Calculated properties

DFT-PBEsol run on FeLa (11-20) (R-3m, #166), 7.9 Å thick film finished: density of states within about 0.2 eV of the Fermi level = 1.143 states/eV per atom, spin polarisation near the Fermi level = -3.74 %, largest spin moment on one atom = 1.273 μB
DFT-HSE06 run on O4VZn2 (100) (C2/m, #12), 10.2 Å thick film (remark: doubtful: it includes the strain energy of another functional's geometry) finished: surface energy = 0.51 J/m2